DFT results

## aqueous [Zn(HSO4)(H2O)5]⁺, octahedral, singlet, ligand bound by 1 sulfuryl O, protonated at sulfuryl O; ligand, in any protonation state: sulfate
B3LYP-D4/C-PCM with no outer waters results
highest harmonic frequency: 3824 cm-1

## MoO2Br2 + HI → MoO(OH)Br2I (addition, gas phase)
r²SCAN-D4//ωB97X-D3(BJ) results
remark: not checked against measurements
298 K reaction enthalpy: 1.0 kJ mol⁻¹

## the gas-phase reaction WF5(OH) → WF5 + OH
PBE0-D3(BJ) results
W-O bond distance to the departing ligand in the reactant complex: 1.835 Å
Σ(Wiberg-Mayer bond orders) to the leaving ligand: 1.06
relaxed force constant of the dissociating bond: 411 N/m
Q_Bader(L), L = leaving ligand, reactant geometry: -0.46 e
vertical bond dissociation energy, electronic energy only: 512 kJ mol⁻¹

## reaction TiCp(NH)Cl2* → Ti(HCl)CpNCl* on N/Ti-terminated TiN(100)
rev-vdW-DF2 results
remark: this method puts whole depositions too far uphill
ΔE_r (each adsorbed species calculated separately): 2.73 eV